Within PBE, BaGa2ZrO6 (space group R32, rhombohedral) is found to have a calculated Eg of 2.63 eV.

Within PBE, EuRh2As2 (space group I4/mmm, tetragonal) is found to have a calculated Eg of 0.00 eV.

bcc Sb was studied in PBE+D3(BJ), where its calculated Eg equals 0.00 eV. Experiment gives Sb (amorphous) a band gap of 0.1 eV.

Within r²SCAN, Sn4SiGe5 (space group Imm2, orthorhombic) (uniaxially strained by -1.5% along [010]) is found to have a calculated Eg of 0.00 eV.

Y2Zr3Al3 (space group Amm2, orthorhombic) (+2% isotropic strain within the (010) plane) was studied in PBE, where its calculated Eg equals 0.00 eV.

Within HSEsol, In3GaSe3S (space group P3m1, trigonal) (under 4 GPa pressure) is found to have a calculated Eg of 1.38 eV.

Pb2HfTiO6 (space group I4mm, tetragonal) (under 5 GPa pressure) was studied in HSE03, where its calculated Eg equals 3.25 eV.

Pt2GeSi (space group Pmc21) (+2% biaxial strain in the (001) plane) was studied in PBE, where its calculated Eg equals 0.00 eV.